Computed values

- KI [Pm-3m], (110) surface, 9.2 Å film: DFT-PBE surface energy σ 0.1 J m-2 [lab value: KI (Fm-3m): surface energy = 0.139 J/m² ((001) face, extrapolated to 0 K, cleavage or contact angle)]
- tetragonal Mg2SnSiN4 [I-4], (100) surface plane, slab thickness = 4.7 Å: DFT-PBEsol (remark: doubtful: it includes the strain energy of another functional's geometry) surface energy σ 1.6 J m-2
- MgZnO2 [R3m], (11-20) surface, 9.7 Å film: PET-OMat-S (machine-learned potential) surface energy σ 1.1 J m-2
- SrPbHf2O6 [I-42m], (100) surface, 11.4 Å film: MACE-MPA-0 (machine-learned potential) surface energy σ 1.1 J m-2